Calculations on Zn₂Ru₄VNb (P4/mmm) (+1% uniaxial deformation along [110]) with PBEsol yield a DOS within ~0.2 eV of E_F of 0.637 states/eV per atom, an E_strained − E_unstrained of 1.228 meV per atom and a tension-positive uniaxial stress of 3.062 GPa.